Calculated properties

triclinic PdRuIr$_{2}$Te$_{8}$ (palladium ruthenium iridium telluride) (P$\bar{1}$), (10$\bar{1}$) surface plane | learned potential, on a structure that it relaxed and DFT didn't | CO adsorption energy from a machine learning potential (structure relaxed with that potential, not DFT): -1.84 eV
rhombohedral Zr$_{2}$Te$_{3}$ (zirconium telluride) (R$\bar{3}$), (2$\bar{1}$$\bar{1}$3) surface plane | DFT-r2SCAN | r2SCAN-calculated energy of nondissociative adsorption of H$_{2}$: -0.19 eV